[LAK on r2SCAN geometries] amorphous In-Ga-Zn-O (In:Ga:Zn = 3:2:1), O atom (bonded to 3 In; 3.61 Å from the defect) at interstitial H (charge -1; as H on metal; nearest metals Zn at 1.8 Å, In at 1.9 Å, Ga at 2.9 Å, Zn at 3.1 Å and In at 3.1 Å) (remark: such values missed their lab check; a learned potential made the glass; usually not the lowest form at this charge): quadrupole coupling C_Q of ¹⁷O = 5.15 MHz
[DFT-PBEsol] wurtzite-type Ga0.75Sc0.25N with aluminum substituted on 16.7% of the cation sites, zero pressure, one Ga28Sc12Al8N48 SQS (remark: the same calculation in r2SCAN+rVV10 missed its lab check): optical permittivity perpendicular to c = 5.92, optical permittivity along c = 6.12
[optB88-vdW//r2SCAN+rVV10] bare W(110), pentanenitrile adsorbed, 1.13 nm² cell (remark: not checked against measurements): molecular adsorption energy (negative if bound) = -3.53 eV
[DFT-HSE06] near-interface C dangling-bond defect (three Si neighbors) in the polar-face SiO2/4H-SiC stack after substitution of P for the undercoordinated atom, interface 2 (SiO2 on the carbon face, (000-1), of 4H-SiC), 1.0 Å into the 4H-SiC (remark: one site in one model): net spin moment (charge state 0) = 0.00 μB, length of the P atom's shortest bond, to Si (charge state 0) = 2.174 Å, intrinsic atomic orbital (IAO) charge of the P atom (charge state 0) = -0.31 e
[RPBE on rescaled PBEsol geometries] NiAl [Pm-3m], (2 -1 1) surface, unreconstructed, vicinal to Al-ended (100), third lowest-energy edge termination in PBEsol at midway chemical potentials, whose least coordinated atom is Al with 4 neighbours, with 1 more Al atom per period than the crystal and its terraces would have (remark: not checked against measurements): surface energy (chemical potentials midway between the pure elements' limits) = 2.51 J/m2
[r2SCAN+rVV10] H2S adsorbed on bare CoSi2(111), ending in a Si-Co-Si trilayer, coverage 0.91 per nm², reacted: split into SH (on Co and Si) and H (on Co), 1 S-H bond opened (remark: not checked against measurements; other products may be lower): reactive adsorption energy from the gas (negative if exothermic) = -2.07 eV
[HSE06 on r2SCAN geometries] low-density non-crystalline InGaZnO4 (mass density 4.75 g/cm³), In atom (bonded to 5 O; 3.91 Å from the defect) at interstitial H (charge -1; as H on metal; nearest metals Zn at 1.6 Å, Zn at 1.7 Å, Ga at 3.7 Å, In at 3.8 Å and Zn at 3.9 Å) (remark: such values missed their lab check, which had only other elements; a learned potential made the glass; usually not the lowest form at this charge; includes a lasting rearrangement of the glass): quadrupole coupling C_Q of ¹¹⁵In = 59 MHz
[optB88-vdW//rev-vdW-DF2] SiHOH* → SiOH* + H* on Mo(110) (remark: the same calculation in rev-vdW-DF2 missed its lab check): activation barrier from the adsorbed reactant = 0.04 eV